Computed values

Formula & Space group & Case & Method & Remark & Result \\
\hline
BN & F-43m, #216 & Be–vacancy defect pair (Be_B–V_N), ground-state configuration in each charge state & DD-r²SCAN & not checked against measurements & lowest principal value of the defect elastic dipole, q = +2, Fermi energy at the valence-band maximum (expansion positive) 7.7 eV; intermediate principal component of the defect elastic dipole in charge state +2, Fermi energy at the valence-band maximum, positive for a defect that expands the host 19.4 eV; largest principal value of the elastic dipole tensor in charge state +2 with the Fermi level at the VBM (positive for lattice expansion) 19.4 eV \\
the reaction PH3* → PH2* + H* on Si-terminated hexagonal MoSi2(10-11) & - & - & rev-vdW-DF2 & - & P–H distance in the transition state, breaking bond 1.74 Å; ν‡ (magnitude of the imaginary frequency, fixed slab) 769 1/cm; total net Bader charge of the adsorbed species in the TS geometry -0.30 e; zero-point energy contribution to the forward activation barrier -0.12 eV \\
reaction Ir(cod)(Cp)* → Ir(cod)* + (Cp)* on Ir(111) precovered with 7.4 O per nm² & - & 1.61 nm² cell, cod: 1,5-cyclooctadiene & harmonic transition-state theory on RPBE//rev-vdW-DF2 & DFT didn't follow the whole path; may be too fast, as any rise to the separated fragments isn't counted; the reactant is unbound in this method, so this means little & log10 of the forward rate constant in s⁻¹ at 200 °C -11.4; log10 of the forward rate constant in s⁻¹ at 300 °C -7.0; log10 of the forward rate constant in s⁻¹ at 400 °C -3.9 \\
bixbyite In2O3 & Ia-3 & Mo on In's site next to a vacancy of In, on the In site with 6 O neighbours at a mean 2.18 Å and the In site with 6 O neighbours at a mean 2.19 Å, net spin 1 μB at charge +1 and 0 μB at charge 0 & DD-r²SCAN + one-dimensional multiphonon theory with HSE06 coupling & one charge is never the lowest (negative U); other routes probably dominate; such values missed their lab check badly, and real capture can be far faster & direct multiphonon electron capture cross-section at 300 K, charge state +1 3.3e-15 cm² \\